DFT results

threefold-coordinated Si atom with one dangling bond and three O neighbours, near the interface between SiO2 and Si0.75Ge0.25(110) strained to the Si lattice, 4.3 Å into the amorphous SiO2 from interface 2, total charge 0, reaction: Si-H + NH3 → Si-NH2 + H2 | HISS (remark: one path at one site in one model; an end point may not be fully relaxed; may include a change elsewhere in the stack; more than one step, with one saddle converged; not checked against measurements) | transition state (TS) energy with the non-interacting neutral passivated defect and NH3 gas molecule as the reference: 1.88 eV